monoclinic AuPd3Ta4 (No. 6) by DFT-r2SCAN -> density of electronic states g(E) within roughly 0.2 eV on either side of the Fermi level 0.643 states/eV per atom
monoclinic Sn4CuAu2 (No. 12), at 1.5 GPa by WC -> density of electronic states g(E) within roughly 0.2 eV on either side of the Fermi level 0.328 states/eV per atom
Pt5NiZn4 (P4/mmm) by TASK -> density of electronic states g(E) within roughly 0.2 eV on either side of the Fermi level 0.458 states/eV per atom, spin polarization near the Fermi level -47.60 %, highest spin magnetic moment among all atomic sites 0.980 μ_B
orthorhombic MnB4 (No. 58), +0.75% uniaxial strain along [100] by AM05 -> density of electronic states g(E) within roughly 0.2 eV on either side of the Fermi level 0.212 states/eV per atom, spin polarization near the Fermi level -9.26 %, highest spin magnetic moment among all atomic sites 0.535 μ_B